Bi3Sb3Se2Te7 [P1], neutral selenium self-interstitial (Se_i), 30-atom cell, from the pure elements by r2SCAN+rVV10 → formation energy 0.96 eV
CaSr2Zn9 [C2/m], neutral zinc vacancy (V_Zn) (site 1 of 3), 36-atom cell, from the pure elements by r2SCAN → formation energy 1.07 eV
Br2IZr [Amm2], neutral zirconium-on-iodine antisite (Zr_I), 32-atom cell, from the pure elements by r2SCAN+rVV10 → formation energy 5.67 eV
AgGa6 [P4/mmm], neutral gallium vacancy (V_Ga) (8-fold site), 28-atom cell, Ga-rich by PBEsol (remark: doubtful) → formation energy 0.43 eV
K2Li2O4Pb [C2/m], neutral lithium vacancy (V_Li), 27-atom cell, from the pure elements by MACE-MPA-0 (machine-learned potential) → formation energy 2.97 eV
Al6AsN2P3 [Cm], neutral phosphorus vacancy (V_P) (site 2 of 3), 36-atom cell, from the pure elements by HSE06 (remark: doubtful: it includes the strain energy of another functional's geometry) → formation energy 3.44 eV
Al4HfTa [F-43m], neutral hafnium vacancy (V_Hf), 48-atom cell, from the pure elements by r2SCAN → formation energy 2.85 eV
F6NbZn [R-3], neutral fluorine self-interstitial (F_i), 32-atom cell, from the pure elements by r2SCAN → formation energy -4.12 eV
CdPb4STe4 [P-1], neutral cadmium self-interstitial (Cd_i), 30-atom cell, from the pure elements by r2SCAN → formation energy 1.88 eV
N8Ti3Zr5 [P2/m], neutral hydrogen interstitial defect (H_i), 32-atom cell, from the pure elements by PBEsol → formation energy 1.51 eV
Al2C4Mo3Nb3 [P3m1], neutral aluminum self-interstitial (Al_i), 48-atom cell, from the pure elements by PET-OMat-S (machine-learned potential) (remark: doubtful: the cells may differ in a second way, such as a distortion that only some of them made, so their differences needn't come from the stated change) → formation energy 1.55 eV
Ag6AlMg [P-6m2], neutral nitrogen interstitial defect (N_i), 24-atom cell, from the pure elements by vdW-DF2 (remark: doubtful: it includes the strain energy of another functional's geometry) → formation energy 1.54 eV
BiPd3 [Pmma], neutral palladium vacancy (V_Pd) (site 2 of 4), 32-atom cell, Bi-rich by r2SCAN+SOC (remark: doubtful: it includes the strain energy of another functional's geometry) → formation energy 0.11 eV
AgIn5La [P4/mmm], neutral indium self-interstitial (In_i), 28-atom cell, from the pure elements by MS0 (remark: doubtful: it includes the strain energy of another functional's geometry) → formation energy 0.68 eV
BaOs4Sb12 [Im-3], neutral xenon interstitial defect (Xe_i), 34-atom cell, from the pure elements by HSE06 (remark: doubtful: it includes the strain energy of another functional's geometry) → formation energy 7.41 eV
B2Cr3 [P4/mbm], neutral chromium-on-boron antisite (Cr_B), 30-atom cell, B-rich by PBEsol → formation energy 4.96 eV